Task: estimate the WC result for Zr2N2S (P-3m1, trigonal) (-1% biaxial strain in the (0001) plane).
Answer: hole mass (harmonic mean over directions) 0.410 m_e

Task: estimate the GGA-PBEsol result for NaCsS (P4/nmm, tetragonal).
Answer: hole mass (harmonic mean over directions) 1.235 m_e

Task: estimate the DFT-LDA result for B3 BeS (at 9 GPa).
Answer: hole mass (harmonic mean over directions) 0.434 m_e

Task: estimate the GFN1-xTB (tight binding) result for GeSiC2 (P-4m2, tetragonal) (+0.5% uniaxial strain along [001]).
Answer: hole mass (harmonic mean over directions) 0.651 m_e, energy relative to the unstrained cell 0.210 meV/atom and uniaxial stress, positive in tension 1.166 GPa

Q: What does mBJ give for Li2O (Fm-3m) (-2% biaxial strain in the (001) plane)?
A: The hole mass (harmonic mean over directions) is 1.681 m_e.

Q: What does DFT-LDA give for Li2CP2 (I4/mmm)?
A: The hole mass (harmonic mean over directions) is 0.259 m_e, the elastic constant C11 is 35.71 GPa, the elastic constant C12 is 15.04 GPa, the elastic constant C13 is 21.49 GPa and the elastic constant C33 is 27.79 GPa.

Task: estimate the AM05 result for zincblende ZnSe (at 1 GPa).
Answer: hole mass (harmonic mean over directions) 0.234 m_e
In experiments on ZnSe (F-43m) at ambient pressure, the hole mass is 0.6 m_e (density-of-states).

Task: estimate the GGA-PBEsol result for YAlN2 (P3m1) (-1% biaxial strain in the (0001) plane).
Answer: hole mass (harmonic mean over directions) 1.438 m_e, shear modulus (Hill average) 40.82 GPa, Young's modulus (Hill average) 111.8 GPa, elastic constant C11 208.7 GPa and elastic constant C12 93.62 GPa